Simulation summary

When a Ga atom (bonded to 4 O at 1.79 to 1.85 Å; 3.1 Å from the defect's centre; 2.1 Å into the amorphous InGa3Zn2O8 from the interface) at C on O's site with added H (charge +3; 0.7 Å into the amorphous InGa3Zn2O8 from the interface) in a stack of bilayer of a-HfO2 on top of a-InGa3Zn2O8 is calculated with DFT-HSE06 (remark: one small model of the interface; includes a wider rearrangement of the stack; atoms move off their sites; a lower structure may be missing), the net charge on Ga from ground-state IAO population analysis is 1.05 e.
We ran DFT-HSE06 on a Ga atom (bonded to 4 O at 1.77 to 2.08 Å; 5.0 Å from the defect's centre; 0.2 Å into the β-Ga2O3 from the interface) at an O vacancy with added H (charge +3; 4.6 Å into the β-Ga2O3 from the interface) in a stack of a-Al2O3/(-201) β-Ga2O3 heterostructure (remark: one small model of the interface; the glass has partly ordered; includes a wider rearrangement of the stack; atoms move off their sites; the passivant doesn't stay bonded at the defect) and found that its net charge on Ga from ground-state IAO population analysis is 1.16 e.
We ran DFT-HSE06 on a Ga atom (bonded to 3 N at 1.85 to 1.87 Å; 2.3 Å from the defect's centre; 1.2 Å into the GaN from the interface at the Ga face (0001) of GaN) at a Ga dangling bond (backed by three N) with added H (charge +2; 1.1 Å into the amorphous SiO2 from the interface at the Ga face (0001) of GaN) in a stack of SiO2 on the polar faces of GaN (remark: one small model of the interface; the passivant doesn't stay bonded at the defect; a bond of the stack has broken; the defect has rebonded away from its first site) and found that its net charge on Ga from ground-state IAO population analysis is 0.97 e.
We ran DFT-HSE06 on a Ga atom (bonded to 1 H at 1.54 Å and 3 N at 1.97 to 2.00 Å; 0.7 Å into the GaN from the interface) in a stack of Si3N4 on GaN(1-100) (remark: one small model of the interface) and found that its net charge on Ga from ground-state IAO population analysis is 0.65 e.
We ran DFT-HSE06 on a Ga atom (bonded to 5 O at 1.77 to 2.02 Å; 0.5 Å into the amorphous SiO2 from the interface) in a stack of amorphous SiO2 on β-Ga2O3(010) (remark: one small model of the interface) and found that its net charge on Ga from ground-state IAO population analysis is 1.18 e.
We ran DFT-HSE06 on a Ga atom (bonded to 3 O at 1.83 to 1.98 Å and 1 N at 1.89 Å; bonded to the added N; 3.9 Å into the amorphous InGaZnO4 from the interface) at an O vacancy with added N (charge -1; 2.5 Å into the amorphous InGaZnO4 from the interface) in a stack of bilayer of a-Al2O3 on top of a-InGaZnO4 (remark: one small model of the interface; includes a wider rearrangement of the stack) and found that its net charge on Ga from ground-state IAO population analysis is 0.94 e.